DFT results

According to LDA, ordered Rb0.5K0.5O (C2/c) has an electron effective mass m* of 0.93 m_e.